A surface Ge atom (bonded to 3 Ge, and to Cl of the adsorbate; 0.5 Å below the adsorbate-free surface's top heavy atom) beside reacted SiCl4 (split into Cl3Si (on Ge) and Cl (on Ge)) on adsorbate-free Ge(100) with buckled Ge-Ge dimers in a p(2×2) arrangement (0.78 nm⁻² coverage) was studied in r2SCAN+rVV10 (remark: other products may be lower), where its shortest bond length Ge-Ge equals 2.46 Å, its longest bond length Ge-Ge equals 2.51 Å and its bond length Ge-Cl (to the adsorbate) equals 2.19 Å.